DFT-r2SCAN predicts that an O atom (bonded to 2 Ga and 1 Zn; 2.88 Å from the defect) at an O vacancy holding one H (charge -1; as H on metal; the missing O was bonded to 4 In; nearest metals In at 1.9 Å, In at 2.0 Å, In at 2.5 Å, In at 2.7 Å and Ga at 3.6 Å) in low-density amorphous InGaZnO₄ (5.53 g/cm³) (remark: not checked against measurements; a learned potential made the glass; metals trap two of the electrons, and in HSE06 such forms are almost never as stable as charge +1; includes a lasting rearrangement of the glass; without the cell's charged background, about 0.2 eV higher per unit of positive charge; with the core hole its sign may differ) has a ΔE_B(O 1s, initial state) with respect to the pristine-film O average of -0.03 eV and a ΔE_B(O 1s, initial state) with respect to the same site in the defect-free cell of -0.11 eV.